Computed values

C₆H₂B₂Cl₂O₄ (P1̄, #2), under 2 GPa / HSE06+D3 / calculated smallest direct gap 4.519 eV
BaAg₄Sb₂ (R3̄m, #166) / PET-MAD-S 1.6 (machine-learned potential) / elastic constant C11 97.02 GPa / elastic constant C12 46.18 GPa / elastic constant C13 26.86 GPa / elastic constant C33 74.96 GPa / elastic constant C44 5.18 GPa
CrMoS₄Cl (P4/nmm, #129) / DFT-HSE06 / magnetic moment 0.00 μB per atom
Ca₃Ga₂O₆ (I4/mmm, #139), ε_[100] = -2%, uniaxial / DFT-r2SCAN / onset of strong absorption (10 per μm) 5.025 eV / reflectance at 589 nm 10.73 % / refractive index at 589 nm 1.974 / extinction coefficient at 589 nm 0.000 / refractive index at 193 nm 2.387 / extinction coefficient at 193 nm 0.512
TiVRh (P2/c, #13) / DFT-PBEsol / density of states within about 0.4 eV of the Fermi level 1.036 states/eV per atom
FeHg₂Al₃Ga₃ (P6̄2m, #189) / DFT (LDA) / magnetic moment 0.03 μB per atom
SrHOCl (P63mc) / DFT-PBEsol / volume 18.1 Å³ per atom
TaNiGa (Cmcm, #63), under biaxial strain of -3% in the (010) plane / EV93 / density of states within about 0.2 eV of the Fermi level 0.466 states/eV per atom
AuPd₂Sn₂ (Pmma, #51) / DFT-r2SCAN / calculated band gap 0.00 eV
Nb₆FeSb₂ (P6̄2m, #189) / PET-OMat-S (machine-learned potential) / formation energy -0.11 eV per atom
ZrSnSe₂Te₂ (P2/m, #10) / v2-sregTM / density of states within about 0.2 eV of the Fermi level 0.325 states/eV per atom
Zr₂FeIn₃ (P6₃/mmc, #194), cell parameters taken from Zr₂FeAl₃ / DFT-r2SCAN / density of states within about 0.4 eV of the Fermi level 0.725 states/eV per atom / spin polarisation near the Fermi level -5.22 %
UBi₂O₆ (P3̄m1, #164) / DFT-PBEsol / formation energy -2.08 eV per atom
Mg₃PtPd₈ (R3̄m, #166) / DFT-r2SCAN / volume 17.0 Å³ per atom
TiWCo₅Pt (Pmm2, #25) / PET-OMat-S (machine-learned potential) / bulk modulus 214 GPa
ordered Mg₀.₂Zn₀.₈O (Immm, #71), under biaxial strain of +2% in the (001) plane / DFT-r2SCAN / electron effective mass 0.23 electron masses